[ωB97M-V//ωB97X-D3(BJ)] gas-phase dissociative electron attachment e⁻ + RhCp(CO)(thf) → Rh(CO)(thf) + Cp⁻, thf: tetrahydrofuran (remark: not checked against measurements): thermodynamic energy threshold E_thr at 0 K = 1.07 eV
[B2GP-PLYP-D3(BJ)//ωB97X-D3(BJ)] the gas-phase dissociative electron attachment e⁻ + Ni(CO)(PH3) → Ni(PH3)⁻ (as loosely held pieces) + CO (remark: not checked against measurements; the double hybrid and the other functionals disagree): thermodynamic energy threshold E_thr at 0 K = 3.31 eV
[CCSD(T)//ωB97X-D3(BJ)] ReBr₄⁻ formation by electron attachment to gas-phase ReBr₅ with loss of a neutral bromine atom (remark: not checked against measurements; a large triples correction): thermodynamic energy threshold E_thr at 0 K = -1.61 eV
[ωB97M-V//ωB97X-D3(BJ)] the gas-phase dissociative ionization e⁻ + YCp2H → YCp2 + H⁺ + 2 e⁻ (remark: not checked against measurements): thermodynamic energy threshold E_thr at 0 K = 16.73 eV
[r2SCAN-D4//ωB97X-D3(BJ)] gas-phase dissociative ionization e⁻ + MnCp(CO)(PH3) → MnCp(PH3)⁺ + CO + 2 e⁻ (remark: not checked against measurements; a ground state's spin is unsure): thermodynamic energy threshold E_thr at 0 K = 7.04 eV
[r2SCAN-D4//ωB97X-D3(BJ)] gas-phase ion-pair formation e⁻ + MoCl2(NCMe)2 → MoCl(NCMe)2⁺ (rearranged) + Cl⁻ + e⁻, NCMe: acetonitrile (remark: not checked against measurements): thermodynamic energy threshold E_thr at 0 K = 6.10 eV
[CCSD(T)//ωB97X-D3(BJ)] gas-phase ion-pair formation e⁻ + Ge(OH)(OtBu) → Ge(OtBu)⁺ + OH⁻ + e⁻ (remark: not checked against measurements): thermodynamic energy threshold E_thr at 0 K = 8.93 eV
[B2GP-PLYP-D3(BJ)//ωB97X-D3(BJ)] gas-phase dissociative ionization e⁻ + SbCl2(NHtBu) → SbCl(NHtBu) + Cl⁺ + 2 e⁻ (remark: not checked against measurements): thermodynamic energy threshold E_thr at 0 K = 16.35 eV
[PBE0-D3(BJ)//ωB97X-D3(BJ)] ion-pair dissociation of gaseous Cr(C₆H₆) into Cr⁻ and C₆H₆⁺ by electron impact (remark: not checked against measurements): thermodynamic energy threshold E_thr at 0 K = 8.94 eV
[CCSD(T)//ωB97X-D3(BJ)] gas-phase dissociative ionization e⁻ + GaBr3(SMe2) → GaBr3⁺ + Me2S + 2 e⁻ (remark: not checked against measurements): thermodynamic energy threshold E_thr at 0 K = 11.58 eV
[CCSD(T)//ωB97X-D3(BJ)] gas-phase EI fragmentation WBr₆ + e⁻ → [WBr₅]⁺ + Br + 2e⁻ (remark: not checked against measurements; some of this molecule's thresholds have a large triples correction): thermodynamic energy threshold E_thr at 0 K = 9.56 eV
[PBE0-D3(BJ)//ωB97X-D3(BJ)] gas-phase dissociative ionization e⁻ + Si(OMe)3(Me-amd) → Si(OMe)3⁺ + Me-amd + 2 e⁻, Me-amd: N,N'-dimethylacetamidinato (remark: not checked against measurements): thermodynamic energy threshold E_thr at 0 K = 10.36 eV
[CCSD(T)//ωB97X-D3(BJ)] gas-phase dissociative ionization e⁻ + ZrCl3(NMe2) → ZrCl3 + NMe2⁺ (rearranged) + 2 e⁻ (remark: not checked against measurements): thermodynamic energy threshold E_thr at 0 K = 9.72 eV
[B2GP-PLYP-D3(BJ)//ωB97X-D3(BJ)] gas-phase ion-pair formation e⁻ + Mg(iPr)2 → Mg(iPr)⁻ + iPr⁺ + e⁻ (remark: not checked against measurements): thermodynamic energy threshold E_thr at 0 K = 8.51 eV
[r2SCAN-D4//ωB97X-D3(BJ)] electron-induced charge-separating dissociation of the isolated W(CO)₄(pyridine) complex into W(CO)₄⁻ and pyridine⁺, with the electron scattered, py: pyridine (remark: not checked against measurements): thermodynamic energy threshold E_thr at 0 K = 8.48 eV
[PBE0-D3(BJ)//ωB97X-D3(BJ)] the gas-phase dissociative ionization e⁻ + Cr(C2H4)(CO)5 → Cr(CO)5⁺ + C2H4 + 2 e⁻ (remark: not checked against measurements; the double hybrid and the other functionals disagree; a ground state's spin is unsure): thermodynamic energy threshold E_thr at 0 K = 9.15 eV